Calculated properties

* ScVSi2 (Pmn21), (100) surface, 5.4 Å film: DFT (PBE) surface energy γ 1.63 J/m²
* zirconium sulfocarbide MAX phase, Se-for-S substitution (Se_S), substitution level 1/8: AM05 (remark: doubtful: it includes the strain energy of another functional's geometry) substitution energy 0.65 eV